Calculated properties

r2SCAN+rVV10 predicts that a 3-atom nickel cluster on the bare (110) surface of rutile TiO2 (lowest flat-lying form) (remark: depends on the slab's thickness) has a minimum Ni–Ni distance within the cluster of 2.29 angstrom, a minimum distance to surface O atoms of 1.95 angstrom, a qB(cluster) of 1.14 e, a μ_spin(cluster), Hirshfeld of 3.1 μ_B and an energy to detach the cluster from the support with its shape held frozen (positive if bound) of 5.08 eV.